Computed values

1. Ni3Al2Sn in P-3m1: MACE-MPA-0 (machine-learned potential) (remark: without LO-TO splitting) top zone-centre optical mode 285 cm-1
2. FrK4Br5 in Immm, +3.6% uniaxial strain along [010]: r²SCAN (remark: without LO-TO splitting) top zone-centre optical mode 143 cm-1
3. PdIn2SnBi in P3m1, on the lattice of CuIn2SnBi: r²SCAN (remark: without LO-TO splitting) top zone-centre optical mode 165 cm-1
4. WCu2Al in P4/mmm: PBEsol (remark: without LO-TO splitting) top zone-centre optical mode 304 cm-1
5. In2TeS4 in C2/m: vdW-DF2 (remark: without LO-TO splitting) top zone-centre optical mode 309 cm-1
6. Pb3GeS3Se in R3m: PET-MAD-S 1.6 (machine-learned potential) (remark: without LO-TO splitting) top zone-centre optical mode 250 cm-1
7. Hg5SSe4 in I4/mmm: r²SCAN (remark: without LO-TO splitting) top zone-centre optical mode 190 cm-1
8. TiNbMo4 in P-3m1: PBEsol (remark: without LO-TO splitting) top zone-centre optical mode 307 cm-1
9. Hf3S2Se3Te in P3m1, -0.8% biaxial strain in the (0001) plane: rVV10 (remark: without LO-TO splitting) top zone-centre optical mode 292 cm-1
10. TaCo2Al in P4/mmm: PET-OMat-S (machine-learned potential) (remark: without LO-TO splitting) top zone-centre optical mode 336 cm-1
11. Ba2RuRhGe2 in P-4m2, +0.5% uniaxial strain along [100]: HSE06 (remark: without LO-TO splitting) top zone-centre optical mode 269 cm-1
12. Ti4NO in P2/m: r²SCAN (remark: without LO-TO splitting) top zone-centre optical mode 571 cm-1